Simulation summary

oxidation of Ga(OH)₂(H₂O)-AsH₂ (cluster representation of GaAs) at its Ga–As bond by the aqueous H₂O₂/H₃O⁺ system, 3 more explicit waters, c(etchant) = 1 mol/L, etchant preassembled, oxidation in multiple steps
functional: ωB97M-V/C-PCM//B3LYP-D4
remark: this method missed its lab check; probably too high, as this functional overestimates saddles with a long O-O bond; includes the metal's uptake of water; the metal may hold too few waters
Gibbs energy of the second transition state relative to the separated reactants (Ga-O forms, As-O forms, Ga-As breaks, O-O breaks and 2 H transfers, 25 °C): 61.6 kJ/mol

the aqueous cleavage of the Sn-O bond of Sn(OH)3-OSi(OH)3 (a cluster model of a silicate of Sn) by HF2⁻, 3 further explicit waters, etchant at 1 mol/L, a path on which the metal first binds the new group
functional: r²SCAN-D4/SMD//B3LYP-D4
remark: this method missed its lab check; includes the metal's uptake of water; the metal may hold too few waters; forms with a further bridge, which can be much lower, were left out
ΔG(isolated reactants → TS2) at 25 °C (Sn-F formation and 2 H transfers in TS2): -43.4 kJ/mol
ΔG of the second intermediate vs. separated reactants (bond intact, new ligand other than H2O on the metal, 25 °C): -91.9 kJ/mol
relative Gibbs energy of TS3 (Sn-O scission, 25 °C, separated reactants = 0): -66.4 kJ/mol

Si(OH)₂F–OSi(OH)₃ + H₃O⁺(aq) (Si–O acid hydrolysis, SiO₂ cluster model), with 4 extra explicit water molecules and 1 M etchant, via an associative route
functional: ωB97M-V/SMD//B3LYP-D4
remark: this method missed its lab check; in ωB97M-V/SMD it lies below a neighboring minimum, so is no barrier from that side; probably too high, as the hydronium must stay beside the bond
relative free energy of the second transition structure (H transfer) at 25 °C, with the sum of the isolated reactants set to zero: 53.4 kJ/mol

Zr-O bond-breaking step in the wet etch of Zr(OH)₃-OSi(OH)₃ (cluster model of Zr silicate) by aqueous HF with H₃O⁺, with 3 extra waters treated explicitly, 1 mol L⁻¹ preassembled etchant, metal first coordinates the incoming group
functional: PBE0-D3(BJ)/SMD//B3LYP-D4
remark: this method missed its lab check; includes the metal's uptake of water; the metal may hold too few waters; forms with a further bridge, which can be much lower, were left out
Gibbs free energy change from the isolated reactants to the second transition state (involving 3 H transfers) at 25 °C: -70.8 kJ/mol
relative Gibbs energy of TS3 (Zr-O scission, 25 °C, separated reactants = 0): -44.2 kJ/mol